Simulation summary

orthorhombic FeCdGa5 in Ama2 by r²SCAN (remark: doubtful: it includes the strain energy of another functional's geometry) → ΔE_f 0.12 eV atom⁻¹